Computed values

| Formula | Case | Method | Remark | Areal density of Zr(film)–N(electrode) contacts [per nm²] | Length of the shortest contact between zirconium in the film and nitrogen in the electrode [Å] | Average Zr(film)–N(electrode) contact distance [Å] | Areal density of Zr(film)–Nb(electrode) contacts [per nm²] | Length of the shortest contact between zirconium in the film and niobium in the electrode [Å] | Average Zr(film)–Nb(electrode) contact distance [Å] |
|---|---|---|---|---|---|---|---|---|---|
| FE Hf0.5Zr0.5O2 (orthorhombic, Pca21, (001) orientation) contacted on both sides by NbN(001) electrodes shorted together | 8 cation planes thick, ordered alloy, rock-salt NbN strained to fit the film, abrupt single-domain model, polarization counted from cubic fluorite, at the interface that the polarization points toward | r2SCAN+rVV10 | not checked against measurements; the electrode is strained by up to 6.6%; the film became distorted at an interface | 3.8 | 2.31 | 2.40 | 15.1 | 3.16 | 3.50 |